Calculated properties

1. monoclinic ZrO2 (space group P21/c), C on Zr's site: HSE06 hybrid DFT transition level (0/2-) above E$_v$ 4.44 eV, transition level (0/2-) below E$_c$ 0.82 eV, triple acceptor level (2-/3-) above E$_v$ 4.85 eV, triple acceptor level (2-/3-) below E$_c$ 0.41 eV
2. tetragonal rutile tin dioxide, complex of Sn-site Sb and Sn-site In: PBE0 donor level (1+/0) above E$_v$ 0.65 eV
3. trigonal Mg$_2$Al$_2$Se$_5$ (magnesium aluminum selenide) (space group #164), Se interstitial: HSE06 hybrid DFT (remark: further charges may be stable) double donor level (2+/1+) above E$_v$ 0.31 eV, double donor level (2+/1+) below E$_c$ 1.83 eV, donor level (1+/0) above E$_v$ 0.72 eV, donor level (1+/0) below E$_c$ 1.42 eV, transition level (0/2-) above E$_v$ 1.18 eV, transition level (0/2-) below E$_c$ 0.95 eV
4. triclinic Ge$_8$Se$_7$S (space group #2), S-site N: r2SCAN+rVV10 with HSE06 band edges (remark: further charges may be stable) acceptor level (0/1-) above E$_v$ 0.18 eV, acceptor level (0/1-) below E$_c$ 1.23 eV
5. tetragonal SrSnO3 (space group I4/mcm), Sn on Sr's site: r2SCAN with HSE06 band edges (remark: further charges may be stable) transition level (2+/0) above E$_v$ 2.22 eV, transition level (2+/0) below E$_c$ 1.26 eV
6. monoclinic Ca$_5$SeS$_4$ (space group #12), Ca-site Li, 4i position, fractional coordinates 0.4, 0, 0.6: DD-RSH-CAM (remark: further charges may be stable) donor level (1+/0) above E$_v$ 0.51 eV, donor level (1+/0) below E$_c$ 3.48 eV, acceptor level (0/1-) above E$_v$ 0.61 eV, acceptor level (0/1-) below E$_c$ 3.39 eV
7. rhombohedral Al$_2$SrSb$_2$O$_7$ (space group #155), Sb-site Te: r2SCAN with HSE06 band edges donor level (1+/0) above E$_v$ 3.17 eV, donor level (1+/0) below E$_c$ 1.21 eV, acceptor level (0/1-) above E$_v$ 3.59 eV, acceptor level (0/1-) below E$_c$ 0.78 eV, double acceptor level (1-/2-) above E$_v$ 3.95 eV, double acceptor level (1-/2-) below E$_c$ 0.42 eV
8. trigonal InGa$_3$N$_4$ (indium gallium nitride) (space group #156), N-site C, Wyckoff site 1b, x = 1/3, y = 2/3, z = 0.44: r2SCAN with HSE06 band edges (remark: further charges may be stable) acceptor level (0/1-) above E$_v$ 0.46 eV, acceptor level (0/1-) below E$_c$ 1.40 eV